First-principles data

crystal; space group; case; theory; result
HfFe4Pt; F-43m; Ti substituting for Hf, 1 in 4; PBEsol+DMFT; "largest long-lived d-shell local moment in the paramagnetic state 1.424 Bohr magnetons; largest instantaneous d-shell magnetic moment 2.175 Bohr magnetons"
Co5 Ni1 S8; I-4m2, tetragonal; neutral Ni-on-S antisite (next to 3 Co and 1 Ni), 28-atom supercell; PBEsol+DMFT; "largest long-lived d-shell local moment in the paramagnetic state 0.773 Bohr magnetons; largest instantaneous d-shell magnetic moment 1.613 Bohr magnetons"
N1 O1 Ti10; P-1, triclinic; -; PBEsol+DMFT; "largest long-lived d-shell local moment in the paramagnetic state 0.134 Bohr magnetons; largest instantaneous d-shell magnetic moment 1.652 Bohr magnetons; quasiparticle mass renormalization 1.236"
LaY2Fe2Ni7; C2; -; PBEsol+DMFT; "largest long-lived d-shell local moment in the paramagnetic state 2.026 Bohr magnetons; largest instantaneous d-shell magnetic moment 2.436 Bohr magnetons"
VFeIrRh; I-4m2; -; PBEsol+DMFT; "largest long-lived d-shell local moment in the paramagnetic state 1.566 Bohr magnetons; largest instantaneous d-shell magnetic moment 2.276 Bohr magnetons"
Co2B (dicobalt boride); I4/mcm, tetragonal; -; PBEsol+DMFT; "largest long-lived d-shell local moment in the paramagnetic state 0.458 Bohr magnetons; largest instantaneous d-shell magnetic moment 1.493 Bohr magnetons"
Nb1 O1 Sc3; Pm-3m, cubic; neutral O vacancy defect, 40-atom supercell; PBEsol+DMFT; "largest long-lived d-shell local moment in the paramagnetic state 0.342 Bohr magnetons; largest instantaneous d-shell magnetic moment 1.863 Bohr magnetons"
La2RhCo3As4; C222; Mn substituting for Co (5-fold site), 1 in 9; PBEsol+DMFT; "largest long-lived d-shell local moment in the paramagnetic state 2.002 Bohr magnetons; largest instantaneous d-shell magnetic moment 2.611 Bohr magnetons"
In1 Ni1 O3; R3c, rhombohedral; -; PBEsol+DMFT; "largest long-lived d-shell local moment in the paramagnetic state 0.711 Bohr magnetons; largest instantaneous d-shell magnetic moment 1.410 Bohr magnetons; quasiparticle mass renormalization 2.859"
VW3Se8; Pmm2; neutral W vacancy (site 3 of 3), 24-atom cell; PBEsol+DMFT; "largest long-lived d-shell local moment in the paramagnetic state 0.421 Bohr magnetons; largest instantaneous d-shell magnetic moment 1.868 Bohr magnetons"
Co2 Ni3(110) surface; I4/mmm, tetragonal; t_film = 5.2 Å; PBEsol+DMFT; "largest long-lived d-shell local moment in the paramagnetic state 1.703 Bohr magnetons; largest instantaneous d-shell magnetic moment 1.895 Bohr magnetons"
Co6Pd; R-3m; Ni substituting for Co (site 1 of 3), 16.7% Ni; PBEsol+DMFT; "largest long-lived d-shell local moment in the paramagnetic state 1.281 Bohr magnetons; largest instantaneous d-shell magnetic moment 1.775 Bohr magnetons"
D022 vanadium trialuminide; I4/mmm, tetragonal; -; PBEsol+DMFT; "largest long-lived d-shell local moment in the paramagnetic state 0.157 Bohr magnetons; largest instantaneous d-shell magnetic moment 1.845 Bohr magnetons; quasiparticle mass renormalization 1.253"
Ca1 Fe4 Si4 Zr1; P4/mmm, tetragonal; -; PBEsol+DMFT; "largest long-lived d-shell local moment in the paramagnetic state 0.397 Bohr magnetons; largest instantaneous d-shell magnetic moment 1.704 Bohr magnetons"
Al6 Co1 Si2; P31m, trigonal; -; PBEsol+DMFT; "largest long-lived d-shell local moment in the paramagnetic state 0.039 Bohr magnetons; largest instantaneous d-shell magnetic moment 1.300 Bohr magnetons"
Al5 Co1(10-10) surface; P-3m1, trigonal; t_film = 12.1 Å; PBEsol+DMFT; "largest long-lived d-shell local moment in the paramagnetic state 0.458 Bohr magnetons; largest instantaneous d-shell magnetic moment 1.426 Bohr magnetons; quasiparticle mass renormalization 1.312"